When AuNaICl in R3m, #160 is calculated with WC, the hole effective mass (harmonic mean over directions) is 1.209 m₀. When HfMg2O4 in C2/m, #12 is calculated with r2SCAN meta-GGA, the heat of formation is -3.33 eV per atom.